Calculated properties

RPBE gives RhAl (CsCl prototype), Σ3 (111)[1-10] symmetric tilt GB, N interstitial (one impurity atom per 0.61 nm²) (remark: not checked against measurements) a lowest segregation energy relative to an interstitial site in bulk RhAl (negative = favored) of -1.06 eV.

r2SCAN predicts that interstitial C at the coincidence interface of RhAl(110) with O-terminated α-quartz SiO2(0001) (one solute atom per 1.25 nm², matched at 10:6 surface cells, rotated by 0°, SiO2 strained by 0.9% and -1.1%) (remark: not checked against measurements; an idealized interface, with no sites tried inside the SiO2; the partner has distorted) has a lowest segregation energy relative to an interstitial site in bulk RhAl (negative = favored) of -4.10 eV.